formula, space group, system, method, result
SrMg2H6, P-31m, -1.5% biaxial strain in the (11-20) plane, r²SCAN, lowest ω_opt(Γ) (< 0 if imaginary) 91.30 cm⁻¹
hexagonal TiPdAl, No. 189, -, MS-PBEl, ΔE_f -0.72 eV atom⁻¹